| formula | symmetry | case | theory | remark | result |
|---|---|---|---|---|---|
| cesium lead gallium chloride (CsPbGaCl₆) | P312 | in the unit cell of CsPbInCl₆ | r2SCAN meta-GGA | - | average high-frequency dielectric constant 2.676; isotropically averaged refractive index n(λ → ∞) 1.636; refractive index difference n_e − n_o -0.171 |
| InScGe₂O₇ | C2 | - | HSE06 hybrid DFT | - | calculated minimum vertical band gap 4.809 eV |
| TiCoCuAl intermetallic | Pmm2 | - | HSE12 | - | calculated E_g 0.00 eV |
| In₂Ga₂TeSeS₂ | Cm | - | HSE06+D3(BJ) | - | cell volume per atom 26.1 Å3/atom |
| Sr2Zn3Al4Si | P-4m2 | - | DFT-LDA | - | calculated E_g 0.00 eV |
| scandium titanium oxide (Sc₄TiO₄) | I4/m | in the unit cell of Sc₄TiN₄ | HISS | - | electronic DOS in a window of about ±0.2 eV centered on the Fermi energy 0.506 states/eV per atom |
| barium ruthenium rhodium phosphide (BaRuRhP₂) | I4̄m2 | - | MACE-MPA-0 (machine-learned potential) | - | elastic constant C44 33.97 GPa; Poisson's ratio (Hill) 0.251; polycrystalline longitudinal sound velocity 4.607 km/s; polycrystalline transverse sound velocity 2.657 km/s; elastic Debye temperature θ_D 321.9 K |
| Ta₃Ni intermetallic | Pm3̄n | - | HISS | without LO-TO splitting | highest Γ-point phonon frequency 292 cm-1 |
| cadmium magnesium zinc selenide (Cd₂MgZn₃Se₆) | P1 | in the unit cell of Cd₂MgZn₃S₆ | r2SCAN meta-GGA | without LO-TO splitting | highest Γ-point phonon frequency 375 cm-1 |
| Zn2Si2PAs3 | C2 | - | r2SCAN+D4 | without LO-TO splitting | highest Γ-point phonon frequency 462 cm-1 |
| LuSbBr₆ | C2 | - | PBEsol+D3(BJ) | - | ΔE_f -1.71 eV per atom |
| SrRh₂Zn intermetallic | R3̄m | - | HSE06 hybrid DFT | - | calculated E_g 0.00 eV |
| cesium silver gold telluride (Cs₂AgAuTe₂) | P6̄m2 | -1% strain applied along the [0001] axis | HSE06 hybrid DFT | - | calculated E_g 0.30 eV |
| Cd₆Si₂N | Fm3̄m | in the unit cell of Mg₆Si₂N | BLYP | - | electronic DOS in a window of about ±0.2 eV centered on the Fermi energy 0.284 states/eV per atom |
| VGeS₄ | I4₁md | - | HSE12s | - | cell volume per atom 18.5 Å3/atom |
| ordered PbS₀.₈Te₀.₂ | C2/m | - | DFT (PBEsol) | - | ΔE_f -0.51 eV per atom |
| indium aluminum phosphide (InAl₆P₇) | R3m | - | r2SCAN meta-GGA | - | elastic constant C13 44.78 GPa; elastic constant C33 172.8 GPa; elastic constant C44 42.38 GPa; Poisson's ratio (Hill) 0.265; empirical-model Hv 7.298 GPa; polycrystalline longitudinal sound velocity 7.408 km/s |
| SrCo₂Sn₂ intermetallic | I4/mmm | - | HSE06 hybrid DFT | - | electronic DOS in a window of about ±0.2 eV centered on the Fermi energy 0.247 states/eV per atom; isotropic shear modulus μ (Hill approximation) 47.69 GPa; Young's modulus (Voigt–Reuss–Hill average) 118.5 GPa; elastic constant C11 157.3 GPa; elastic constant C12 34.45 GPa; elastic constant C13 49.37 GPa |
| silver cadmium zirconium sulfide (Ag₂CdZrS₄) | I4̄2m | - | DFT-LDA | doubtful | harmonic mean of the directional hole effective masses 1.516 m₀ |
| LaIrCo₂ intermetallic | C2/m | - | DFT (PBEsol) | doubtful: it relaxed to a cell whose proportions differ from the given one's by over 8%; without LO-TO splitting | highest Γ-point phonon frequency 261 cm-1 |
| AlGeTe₃ | P3̄1m | - | DFT-LDA | - | lowest zone-centre optic mode frequency (negative when imaginary) 58.01 cm-1 |
| Sr₂AuO₂Br | R3̄m | - | r2SCAN meta-GGA | - | calculated density 5.777 g/cm³; average nearest-neighbor distance ⟨d_NN⟩ 2.355 Å; unit-cell parameter a 4.072 Å; length of lattice vector c 29.07 Å; mean distance between the strontium site and the 3 closest atoms 2.416 Å |
| Sc₂CuGa intermetallic | P4/mmm | - | SG4 | without LO-TO splitting | highest Γ-point phonon frequency 271 cm-1 |
| Ti₃Cu₄ intermetallic | I4/mmm | biaxial ε_∥ = +2%, (001) plane | DFT-LDA | - | net magnetization 0.02 Bohr magnetons per atom |